{"compound": "the gas-phase dissociation SiMe2(SiH3)⁺ → SiMe(SiH3) + CH3⁺", "method": "ωB97M-V//ωB97X-D3(BJ)", "remark": "not checked against measurements", "ΔE of dissociation at 0 K [eV]": 6.10}
{"compound": "gas-phase dissociation GaMe2(OAc)⁻ (rearranged) → GaMe2 + OAc⁻", "method": "ωB97M-V//ωB97X-D3(BJ)", "remark": "not checked against measurements; the ion is at best metastable", "ΔE of dissociation at 0 K [eV]": 1.64}